DFT-r2SCAN gives Co at the Σ11 (113)[1-10] symmetric tilt grain boundary in fcc Rh (one solute atom per 0.84 nm²) (remark: not checked against measurements) an E_seg^FS (substitutional site in bulk Rh → most stable site on either fracture surface, negative = bound) of -0.23 eV.
DFT-r2SCAN gives interfacial S in the Rh(111)/Ti-TiN(111) coincidence interface (Ti-terminated TiN) (one solute atom per 1.00 nm², matched at 16:13 surface cells, rotated by 13.9°, TiN strained by -0.4% and -0.4%) (remark: not checked against measurements; an idealized interface, with no sites tried inside the TiN; the conductor would break within itself first) an E_seg^FS, solute from a bulk substitutional site in Rh to the Rh fracture surface (negative = binding) of -3.51 eV.
DFT-r2SCAN predicts that interfacial Si in the Rh(111)/Si₃N₄(0001) coincidence interface (beta polymorph of Si₃N₄) (one solute atom per 1.56 nm², matched at 25:3 surface cells, rotated by 30°, Si3N4 strained by 2% and 2%) (remark: not checked against measurements; an idealized interface, with no sites tried inside the Si3N4; the host has moments that may be an artifact) has an E_seg^FS, solute from a bulk substitutional site in Rh to the Rh fracture surface (negative = binding) of -0.60 eV.